Simulation summary

When rhombohedral Ge2STe (space group R3m) (-1.5% biaxial strain in the (0001) plane) is calculated with HSE06@PBE, the calculated direct band gap is 0.559 eV.

When Pb5SnS3Te3 (space group P3m1) (-1.2% uniaxial strain along [0001]) is calculated with HSE06, the calculated direct band gap is 0.717 eV, the strain energy is 0.681 meV/atom and the uniaxial normal stress (compression negative) is -0.590 GPa.

We ran AM05 on InGaAl8As4Sb6 (space group Pm) (remark: doubtful: the gap is so narrow that the bands may be crossed or inverted) and found that its calculated direct band gap is 0.077 eV.

When α-tetrafluoromethane (space group C2/c) (at 4 GPa) is calculated with LDA, the calculated direct band gap is 10.21 eV.

We ran r²SCAN on orthorhombic Nb2MoO8 (space group Cmm2) and found that its calculated direct band gap is 2.043 eV.

We ran evGW0@r²SCAN on rhombohedral InAl4N2P3 (space group R3m) (+2% biaxial strain in the (0001) plane) and found that its calculated direct band gap is 1.045 eV.

When inverse spinel dimagnesium titanate (space group Imma) (+1.5% biaxial strain in the (001) plane) is calculated with B3LYP, the calculated direct band gap is 4.580 eV.

We ran DD-RSH-CAM on tetragonal Ca2MoSeO8 (space group I-4) (+3.6% shear strain between [110] and [001]) and found that its calculated direct band gap is 7.268 eV.

We ran HSE06 on rhombohedral Pb7S5Se2 (space group R-3m) and found that its calculated direct band gap is 0.829 eV.

We ran MGGAC on rhombohedral Y2SeH4 (space group R-3m) and found that its calculated direct band gap is 2.249 eV.

We ran HSE06 on Ag2PdO2 (space group Immm) (-2% biaxial strain in the (010) plane) and found that its calculated direct band gap is 2.144 eV.

We ran HSE06+D3 on triclinic C14H12Cl6Si2 (space group P-1) (at 0.5 GPa) and found that its calculated direct band gap is 5.206 eV.